crystal & system & functional & remark & result \\
\hline
an extra Ba atom in organosilicate glass (SiCOH) with one methyl group to each Si & charge +2, mean over cells & r²SCAN & the glass is a bond-switching model; a saddle is unconfirmed & Bader charge of Ba at the transition state of migration 1.72 e; net spin moment at the transition state of migration 0 μB; distance from Ba to its nearest atom at the transition state of migration 2.63 Å; E$_{strain}$(TS) of the amorphous host, migration 1.23 eV \\
an extra Ba atom in amorphous SiO2 & charge +2, mean over cells & r²SCAN & a learned potential made the glass & Bader charge of Ba at the transition state of migration 1.75 e; net spin moment at the transition state of migration 0 μB; distance from Ba to its nearest atom at the transition state of migration 2.59 Å; E$_{strain}$(TS) of the amorphous host, migration 1.45 eV \\
Ba interstitial in hydrogenated amorphous silicon carbonitride (a-SiCN:H, 39 at.% H) & charge +1, mean over cells' lowest sites & r²SCAN & the glass is a bond-switching model; charge or spin leaves the guest in some cells & QTAIM charge of Ba 1.45 e; net spin moment 1 μB \\
an extra Ba atom in fluorosilicate glass (SiOF) with 7% F & charge +1, mean over cells' lowest sites & r²SCAN & the glass is a bond-switching model & QTAIM charge of Ba 1.32 e; net spin moment 1 μB \\
Ba atom dissolved interstitially in amorphous InGaZnO$_{4}$ & charge +2, mean over cells & r²SCAN & a learned potential made the glass & Bader charge of Ba at the transition state of migration 1.57 e; net spin moment at the transition state of migration 0 μB; distance from Ba to its nearest atom at the transition state of migration 2.43 Å; E$_{strain}$(TS) of the amorphous host, migration 5.97 eV \\
extra Ba atom in organosilicate glass (SiCOH) with CH$_{2}$ as a quarter of its bridges & charge +2, mean over cells & r²SCAN & the glass is a bond-switching model & q$_{Bader}$(Ba) at the starting point of migration 1.70 e; total magnetic moment in the initial state of migration 0 μB; nearest-neighbor distance of Ba in the initial state of migration 2.66 Å; elastic strain energy of the glass network at the start of migration 1.16 eV \\